Task: estimate the HSE06 on r²SCAN geometries result for a Ga atom (bonded to 4 O at 1.80 to 1.90 Å) (the lower in coupling of 2 such) in a-InGaZnO₄ (cooling rate 270 K/ps) (pristine, quenched model 7) (remark: such values missed their lab check; a learned potential made the glass).
Answer: quadrupole coupling C_Q of ⁷¹Ga -17.8 MHz

Task: estimate the HSE06 on r²SCAN geometries result for a Ga atom (bonded to 5 O; to 4 O without the defect; 3.75 Å from the defect) at interstitial H (charge +1; as a hydroxyl; nearest metals Ga at 2.4 Å, Ga at 2.5 Å, Ga at 2.5 Å, Ga at 2.7 Å and Ga at 2.8 Å) in Ga₂O₃ (amorphous) (remark: such values missed their lab check; a learned potential made the glass).
Answer: quadrupole coupling C_Q of ⁷¹Ga 12.7 MHz